Computed values

HISS+SOC gives Cu2ZnCl4 (I-42m) an electron effective mass of 0.38 m_0. PBEsol gives Pb2MgSnTe4 (R-3m) an electron effective mass of 0.15 m_0. rMGGAC gives LiSr2O6I (R-3) an electron effective mass of 0.75 m_0. r2SCAN predicts that HfTiO6 (Pm) (remark: doubtful) has an electron effective mass of 3.29 m_0.